r2SCAN with semicore states gives an O atom (bonded to 1 In and 2 Ga at 1.83 to 2.20 Å) in amorphous In-Ga oxide (In:Ga = 1:2) (defect-free, quenched sample 5) (remark: such values missed their lab check; a learned potential made the glass) a ¹⁷O C_Q of 3.55 MHz.
r2SCAN with semicore states gives an O atom (bonded to 3 Ga at 1.84 to 1.90 Å) in a-Ga-Zn-O (cation ratio Ga:Zn = 2:1) (sample 8, generated by quenching, no defect introduced) (remark: such values missed their lab check; a learned potential made the glass) a ¹⁷O C_Q of 4.36 MHz.
r²SCAN gives an O atom (bonded to 1 In and 2 Ga; 3.03 Å from the defect) at an O vacancy holding two H (charge +2; as one H on metal and a hydroxyl; the missing O was bonded to 1 In, 1 Ga and 1 Zn; nearest metals Zn at 1.9 Å, Ga at 1.9 Å, In at 2.3 Å, Ga at 3.3 Å and In at 3.7 Å) in a-In–Ga–Zn–O with cation ratio In:Ga:Zn = 3:2:1 (remark: such values missed their lab check; a learned potential made the glass) a ¹⁷O C_Q of 4.39 MHz and a quadrupole asymmetry parameter η of 0.85.
HSE06 on r2SCAN geometries predicts that an O atom (of a hydroxyl; neighbours Zn at 2.02 Å (which has 4 O), In at 2.19 Å (6 O), In at 2.25 Å (6 O); H at 1.017 Å; 1.02 Å from the defect) at interstitial H (charge +1; as a hydroxyl; nearest metals Ga at 2.5 Å, In at 2.6 Å, Zn at 2.7 Å, In at 2.8 Å and Ga at 2.8 Å) in a-In–Ga–Zn–O with cation ratio In:Ga:Zn = 2:3:1 (remark: such values missed their lab check; a learned potential made the glass) has a ¹⁷O C_Q of -3.49 MHz and a quadrupole asymmetry parameter η of 0.42.